Calculated properties

r2SCAN gives a neutral H interstitial in Rb2CdZn2O4 (C2/m) (36-atom cell, from the pure elements) a formation enthalpy of 0.92 eV.